Calculated properties

Ca4Cd3HgGe4 in I-42m
functional: SG4
volume: 23 Å3/atom